In2Ga2P3As (Pm, monoclinic), +0.75% equibiaxial strain in (001) by DFT (r2SCAN) → longest distance from P to its first shell of neighbours 2.562 Å, strain normal to the (001) plane -0.370 %
C29H23OP (Cc, monoclinic), at 2 GPa by rVV10 → longest distance from P to its first shell of neighbours 1.513 Å, change in volume -9.988 %